Calculated properties

lithium scandium oxide (I4_1/amd) by r²SCAN → atomic volume 10.1 Å³ per atom